Simulation summary

NbAs(001) (I4_1md) grown on TiO2(112) (I4_1/amd) / r2SCAN+rVV10 / interface dipole: -0.94 eV
PtGe2(101) (Pnnm) grown on InAs(110) (F-43m) / r2SCAN+rVV10 / interface dipole: -0.18 eV
BaTiO3(100) (P4mm) grown on SnF3(100) (Fm-3m) / r2SCAN+rVV10 / interface dipole: -1.32 eV
I41md NbP(001) on Pa-3 FeS2(100) / r2SCAN+rVV10 / interface dipole: -0.02 eV
Mo2N(001) (I4_1/amd) grown on Sb2TeSe2(0001) (R3m) / r2SCAN+rVV10 / interface dipole: -0.91 eV
TaN(11-20) (P-62m) grown on BaAgSb(11-20) (P6_3/mmc) / r2SCAN+rVV10 / interface dipole: 1.52 eV
Ge4As2Te7(0001) (R-3m) grown on BaPdS2(110) (Cmcm) / r2SCAN+rVV10 / interface dipole: 1.02 eV
Al(111) (Fm-3m) grown on Si(111) (Fd-3m) / r2SCAN+rVV10 / interface dipole: -0.43 eV
ZrSi2(010) (Cmcm) grown on In2S3(001) (I4_1/amd) / r2SCAN+rVV10 / interface dipole: -0.72 eV
1L-antimonene/1L-HgI2 / r2SCAN+rVV10 / interface dipole: -0.079 eV
1L-PbFI/1L-Bi2Te2Se / r2SCAN+rVV10 / interface dipole: -0.075 eV
SrRuO3(100) (Pnma) grown on YCrO3(001) (Pnma) / r2SCAN+rVV10 / interface dipole: 0.64 eV